First-principles data

According to DFT (r2SCAN), B solute at the Σ9(221)[1-10] STGB in fcc Ir (Ir-site substitution, d = 0.9 Å from the GB plane, GB area per solute 0.89 nm²) (remark: this method missed its lab check; the solute relaxes over 1 Å off that site) has a solute segregation energy, referenced to an interstitial site in bulk Ir (negative values favour segregation) of -0.10 eV.